Calculated properties

wurtzite GaN with Y on 16.7% of the cation sites, (0001) film at +2% biaxial strain, one quasi-random Ga40Y8N48 cell by LDA (remark: not checked against measurements) => static dielectric tensor component ε11 = ε22 at constant strain (3 ∥ c) 11.40, static dielectric constant parallel to c at constant strain, ε∥^S 13.72
amorphous In-Zn-O with In:Zn = 1:2, O atom (bonded to 3 In and 1 Zn; 1.74 Å from the defect) at interstitial H (charge -1; as a hydroxyl; nearest metals Zn at 2.4 Å, Zn at 2.5 Å, In at 2.6 Å, In at 2.6 Å and In at 2.8 Å) by r2SCAN (remark: such values missed their lab check; a learned potential made the glass; it may ionize in a larger cell; metals trap two of the electrons, and in HSE06 such forms are almost never as stable as charge +1; includes a lasting rearrangement of the glass) => ¹⁷O C_Q 2.75 MHz, electric field gradient asymmetry parameter 0.12
the aqueous cleavage of the Ga-N bond of Ga(OH)2(H2O)-NHGa(OH)2(H2O) (a cluster model of GaN) by OH⁻, 3 further explicit waters, etchant at 1 mol/L, hydrolysis by LC-ωPBE-D3(BJ)/SMD//B3LYP-D4 (remark: this method missed its lab check; the change with temperature is unreliable; the metal has fewer neighbors than in many solids, so may react far more easily than its film; the metal may hold too few waters; ωB97M-V's barriers on metals are below measured ones; forms with a further bridge, which can be much lower, were left out) => decadic logarithm of the Eyring–Polanyi rate per bond in s⁻¹ at 80 °C with etchant at 1 mol dm⁻³ 2.9
Si-F scission by OH⁻ (aq., Si(SiH3)3-F cluster for post-halogen-etch Si), plus 6 explicit H2O, etchant conc. 1 M, proceeding associatively by ωB97M-V/C-PCM//B3LYP-D4 (remark: this method missed its lab check; rough, as its top isn't a saddle) => maximum Gibbs energy rise from the reactants or any minimum to a later transition state at 25 °C 20.9 kJ mol⁻¹, decadic logarithm of the Eyring–Polanyi rate per bond in s⁻¹ at 25 °C with etchant at 1 mol dm⁻³ 9.1